Formula & Space group & Case & Theory & Remark & Highest optical phonon frequency at Γ [cm^-1] \\
\hline
SrCa2Te3 & P-3m1 & - & PET-OMat-S (machine-learned potential) & without LO-TO splitting & 208 \\
PbHg2S3 & P3m1 & - & MACE-MPA-0 (machine-learned potential) & without LO-TO splitting & 243 \\
SrPtO3 & P6322 & - & MACE-MPA-0 (machine-learned potential) & without LO-TO splitting & 571 \\
NaCl-type CrC & - & (001) plane strained biaxially by -1% & MACE-MPA-0 (machine-learned potential) & without LO-TO splitting & 267 \\
PdZn7 & Fm-3m & - & SevenNet-0 (machine-learned potential) & without LO-TO splitting & 167 \\
Cu2AlInO4 & R-3m & - & DFT (PBEsol) & without LO-TO splitting & 767 \\
TaCo4Ge5 & P4/mmm & - & PET-OMat-S (machine-learned potential) & without LO-TO splitting & 224 \\
La2Lu2In2O & I4/mmm & - & MACE-MPA-0 (machine-learned potential) & without LO-TO splitting & 265 \\
CsCl-type IrAl & - & - & AM05+SOC & without LO-TO splitting & 300 \\
NaAuSe & P63/mmc & - & DFT (PBEsol) & without LO-TO splitting & 153 \\
Fe3B & I-42m & - & DFT (PBEsol) & without LO-TO splitting & 588 \\
Pt2NiSi3 & R3m & - & PET-OMat-S (machine-learned potential) & without LO-TO splitting & 368 \\
C10H14FeN4O12 & P-1 & 8 GPa & r2SCAN+rVV10 & without LO-TO splitting & 3563 \\
PbSrPBr & R3m & - & N12 & without LO-TO splitting & 259 \\
MgHg2ZnTe4 & R3m & - & PET-MAD-S 1.6 (machine-learned potential) & without LO-TO splitting & 209 \\
Au2Ag2SnBi & Cmcm & - & PET-OMat-S (machine-learned potential) & without LO-TO splitting & 150 \\